We ran DFT (r2SCAN) on the (112̄3) Mg4 Ni1 Rh3 surface (R3̄m) (non-spin-polarized) and found that its surface energy is 1.8 J/m².
When the (100) Cs1 Mo2 O8 Y1 surface (P2/c) is calculated with DFT (r2SCAN) (remark: may be polar), the surface energy is 1.1 J/m².
We ran DFT (r2SCAN) on the (101̄1) Ba1 Be2 O4 Zn1 surface (P6̄2c) and found that its surface energy is 1.0 J/m².
We ran DFT (r2SCAN) on the (100) surface of ZnBe3Se4 (P-43m) and found that its surface energy is 0.8 J/m².